Within MACE-MPA-0 (machine-learned potential), Co2ReGa (Fm-3m) is found to have a volume of 12.5 Å³ per atom. Within LDA, Ni<sub>8</sub>PtFe<sub>2</sub>Mn (Pmm2, no. 25) is found to have a net moment of 1.15 μB per atom. Within LDA, BiYTe<sub>3</sub> (R3m, no. 160) is found to have a volume of 31.9 Å³ per atom. Zn<sub>3</sub>Sb<sub>2</sub>S<sub>2</sub>Cl<sub>8</sub> (C2/m, no. 12) was studied in GLLB-SC, where its hole mass (harmonic mean over directions) equals 1.817 m_e.